Calculated properties

With r2SCAN, we obtain for CoV (Pm-3m) a unit-cell edge length a of 2.889 Å.
With r2SCAN, we obtain for a Si-on-Sn substitution in GeO5SnSr (C2/c) (1 in every 4 substituted) a unit-cell edge length a of 6.843 Å, a cell length b of 9.183 Å, a unit-cell parameter c of 7.172 Å, an average bond length at the dopant site (6 nearest neighbors) of 1.831 Å and a lattice volume change on a per-atom basis of -4.571 %.
With HSE06, we obtain for GaAlBAs3 (Cm) a unit-cell edge length a of 12.63 Å, a cell length b of 3.766 Å, a unit-cell parameter c of 5.451 Å, a mass density of 4.716 g/cm³, a nearest-neighbor distance averaged over all atoms of 2.213 Å and a β (conventional cell) of 115.5 deg.
Calculations on a Si-on-As substitution in AsN2U2 (P-3m1) (doped with 25% silicon) with PBEsol yield a unit-cell edge length a of 3.771 Å, a unit-cell parameter c of 6.632 Å, an average bond length at the dopant site (6 nearest neighbors) of 2.891 Å and a lattice volume change on a per-atom basis of -0.461 %.
With r2SCAN, we obtain for AgCaSr (I4mm) a unit-cell edge length a of 3.845 Å, a unit-cell parameter c of 13.83 Å, a mass density of 3.826 g/cm³, a nearest-neighbor distance averaged over all atoms of 3.256 Å and a shortest interatomic distance of 3.195 Å.
With PBEsol, we obtain for a Mn-on-Co substitution (site 2 of 3) in AlCo4W (P-3m1) (1 in every 24 substituted) (remark: doubtful) a unit-cell edge length a of 4.627 Å, a unit-cell parameter c of 7.458 Å, an average bond length at the dopant site (6 nearest neighbors) of 2.287 Å and a lattice volume change on a per-atom basis of 0.169 %.
With r2SCAN, we obtain for Ga4N2AsSb (P-4m2) a unit-cell edge length a of 3.631 Å and a unit-cell parameter c of 10.68 Å.
With r2SCAN+D3(BJ), we obtain for an Y-on-Zr substitution in zirconium trisulfide (ZrS3) (P21/m) (1 in every 8 substituted) a unit-cell edge length a of 5.163 Å, a cell length b of 3.655 Å, a unit-cell parameter c of 9.058 Å, an average bond length at the dopant site (8 nearest neighbors) of 2.777 Å and a lattice volume change on a per-atom basis of 1.817 %.
With r2SCAN, we obtain for a Cd-on-Ag substitution (site 1 of 2) in AgBa2 (P31m) (1 in every 9 substituted) a unit-cell edge length a of 9.081 Å, a unit-cell parameter c of 5.389 Å, an average bond length at the dopant site (9 nearest neighbors) of 3.662 Å and a lattice volume change on a per-atom basis of 0.962 %.
With r2SCAN, we obtain for Fr2NbBr6 (Fm-3m) a unit-cell edge length a of 10.99 Å, a mass density of 5.088 g/cm³, a nearest-neighbor distance averaged over all atoms of 2.875 Å and a shortest interatomic distance of 2.585 Å.
With r2SCAN, we obtain for a B-on-C substitution (next to 6 Nb) in Al2C2Nb3W (P3m1) (1 in every 8 substituted) a unit-cell edge length a of 3.094 Å, a unit-cell parameter c of 13.78 Å, an average bond length at the dopant site (6 nearest neighbors) of 2.207 Å and a lattice volume change on a per-atom basis of 0.553 %.
Calculations on an As-on-C substitution (site 2 of 2) in C3N6Y2 (C2/m) (1 in every 9 substituted) with HSE06 yield a unit-cell edge length a of 14.25 Å, a cell length b of 3.827 Å, a unit-cell parameter c of 5.272 Å, an average bond length at the dopant site (2 nearest neighbors) of 1.713 Å and a lattice volume change on a per-atom basis of 1.996 %.
With r2SCAN, we obtain for an Au-on-Ag substitution (site 3 of 4) in Ag4Cu5 (P3m1) (doped with 3.57% gold) a unit-cell edge length a of 2.751 Å, a unit-cell parameter c of 19.55 Å, an average bond length at the dopant site (12 nearest neighbors) of 2.734 Å and a lattice volume change on a per-atom basis of 0.069 %.
With r2SCAN, we obtain for a Mg-on-Ag substitution (next to 12 Ag) in Ag7Au (Fm-3m) (1 in every 28 substituted) a unit-cell edge length a of 8.215 Å, an average bond length at the dopant site (12 nearest neighbors) of 2.904 Å and a lattice volume change on a per-atom basis of 0.141 %.
With PBEsol, we obtain for Pd4Te (Fdd2) a unit-cell edge length a of 9.613 Å, a cell length b of 13.24 Å, a unit-cell parameter c of 5.040 Å, a mass density of 11.46 g/cm³, a nearest-neighbor distance averaged over all atoms of 2.644 Å and a shortest interatomic distance of 2.643 Å. Experiment gives Pd4Te (primitive cubic) a density of 11.4 g/cm³ (pycnometry).
With r2SCAN, we obtain for a Nb-on-W substitution in BaO6W2 (C2/m) (1 in every 8 substituted) a unit-cell edge length a of 5.170 Å, a cell length b of 8.938 Å, a unit-cell parameter c of 5.926 Å, an average bond length at the dopant site (6 nearest neighbors) of 1.994 Å and a lattice volume change on a per-atom basis of 0.268 %.
Calculations on a Sn-on-In substitution (9-fold site) in In5La3Ni (P31m) (1 in every 15 substituted) with r2SCAN yield a unit-cell edge length a of 7.716 Å, a unit-cell parameter c of 4.638 Å, an average bond length at the dopant site (9 nearest neighbors) of 3.246 Å and a lattice volume change on a per-atom basis of 0.173 %.
Calculations on a Bi-on-Sn substitution in chalcopyrite cadmium tin arsenide (1 in every 8 substituted) with r2SCAN yield a unit-cell edge length a of 6.168 Å, a unit-cell parameter c of 12.10 Å, an average bond length at the dopant site (4 nearest neighbors) of 2.780 Å and a lattice volume change on a per-atom basis of 1.292 %.
With r2SCAN, we obtain for Mo substituting for Si in TaSi2 (P3212) (1 in 18) a unit-cell edge length a of 4.780 Å, a unit-cell parameter c of 6.648 Å, an average bond length at the dopant site (14 nearest neighbors) of 2.859 Å and a lattice volume change on a per-atom basis of 1.429 %.
With r2SCAN, we obtain for a Ga-on-Ru substitution in B3Ru2 (P63/mmc) (doped with 6.25% gallium) a unit-cell edge length a of 2.913 Å, a unit-cell parameter c of 12.81 Å, an average bond length at the dopant site (7 nearest neighbors) of 2.267 Å and a lattice volume change on a per-atom basis of 0.599 %.
Calculations on Sb substituting for Cd (next to 4 Te) in Cd4STe3 (Pmm2) (1 in 16) with r2SCAN yield a unit-cell edge length a of 4.497 Å, a cell length b of 9.174 Å, a unit-cell parameter c of 6.391 Å, an average bond length at the dopant site (4 nearest neighbors) of 3.039 Å and a lattice volume change on a per-atom basis of 1.428 %.
With r2SCAN, we obtain for Mn substituting for Mo in TiTaWMo (F-43m) (1 in 8) a unit-cell edge length a of 6.367 Å, an average bond length at the dopant site (8 nearest neighbors) of 2.711 Å and a lattice volume change on a per-atom basis of -0.917 %.
With r2SCAN, we obtain for Nb substituting for Mo in TiMoSi3C5 (P3m1) (1 in 4) a unit-cell edge length a of 3.146 Å, a unit-cell parameter c of 13.39 Å, an average bond length at the dopant site (4 nearest neighbors) of 2.127 Å and a lattice volume change on a per-atom basis of 0.580 %.
With r2SCAN, we obtain for S substituting for Br in Cs2HfBrI5 (I4mm) (1 in 4) a unit-cell edge length a of 8.307 Å, a unit-cell parameter c of 11.50 Å, an avg. dopant–NN distance of 2.288 Å and a lattice volume change on a per-atom basis of -0.958 %.